DFT results

CdCl2 (R-3m, rhombohedral), in the unit cell of CdBr2 by PBE+D3(BJ) -> shear modulus (Hill average) 4.04 GPa, Young's modulus (Hill average) 9.78 GPa, elastic constant C11 36.25 GPa, elastic constant C12 13.84 GPa, elastic constant C13 -0.75 GPa
LiBiV4O12 (P-1), at 5 GPa by LDA+U (remark: doubtful) -> electron effective mass 2.22 m_e